| Compound | Symmetry | System | Method | Remark | Result |
|---|---|---|---|---|---|
| Sb2 Se1 Te2 | P-1 | neutral antimony vacancy (VSb) (next to 1 Se and 5 Te), 30-atom cell, from the pure elements | PET-OMat-S+D3(BJ) (machine-learned potential) | - | defect formation energy 1.33 eV |
| HfSeHBr | R3m | sheet, 2 layers | rev-vdW-DF2 | doubtful | ionization potential 6.35 eV |
| Au1 Hf1 Pt1 Zr1 | P4mm | - | LDA | - | volume 18.2 Å³ per atom |
| SrMnZrN3 | P21/m | (001) surface, 14.6 Å film | HSE06 | - | net moment 0.45 μB per atom |